DFT results

Formula  Space group  System  Theory  Volume per atom [Å^3/atom]
TiMoP2  Imm2  -  PBE  14.8
WMn2FeB4  Pm, #6  -  r²SCAN  9.1
PH4Cl3  Cm, #8  spin-paired calculation  r2SCAN+D4  17.0
Sc3Ge  Pm-3m  -  PBE  20.8
Ba2ZnGa2Si  P-6m2, #187  -  r²SCAN  27.8
BaMg5Sb4  Pmmn  -  r²SCAN  30.2
ZrTaB4  P6/mmm  -  r²SCAN  9.7
Mn5Nb2O12  R-3, #148  -  r²SCAN  10.9